Q: What does r2SCAN ΔSCF on r2SCAN+rVV10 geometries give for a surface W atom (bonded to H and 10 W, and to O of the adsorbate; 0.1 Å above the adsorbate-free surface's top heavy atom) beside the adsorbed product of the step H2O → OH* + H* (H2O dissociates at a bond to H) on bare W(110) (coverage 0.88 per nm²) (remark: its lab check passed, but had no case like this; the product may have lower forms)?
A: The W 4f7/2 BE (vs. E_F, one-point calibration to experiment) is 31.41 eV, the W 4f7/2 CLS relative to the substrate component is 0.02 eV, the initial-state component of the W 4f7/2 binding energy shift with respect to the substrate line is 0.25 eV and the final-state (screening) contribution to the W 4f7/2 binding energy shift from the substrate line is -0.23 eV.

Q: What does LAK ΔSCF on r2SCAN geometries give for a W atom (bonded to 10 W at 2.57 to 3.20 Å and 2 Hf at 3.22 to 3.56 Å; 2.0 Å from the defect's centre; in the electrode's outer plane) at an O vacancy (1.9 Å into the monoclinic HfO2(010) from the electrode's outer plane) in a stack of W(110)–monoclinic HfO2(010)–W(110) junction with O added at an areal density of 5.6 nm⁻² (remark: atoms' shifts narrowly missed their lab check; one small model of the interface)?
A: The Fermi-level-referenced W 4f7/2 binding energy (calibrated with one measured line) is 30.65 eV and the W 4f CLS vs. the average BE in the defect-free electrode interior is -0.51 eV.